First-principles data

| compound | space group | method | result |
|---|---|---|---|
| Ba2AgZn3Sb4 | P-4m2 | DFT (r2SCAN) | c<sub>44</sub> 31.01 GPa; isotropic Poisson ratio (VRH) 0.324 |
| BaPdInSn2 | I4mm | MACE-MPA-0 (machine-learned potential) | lowest zone-center optical phonon frequency (negative if imaginary) 45.23 1/cm |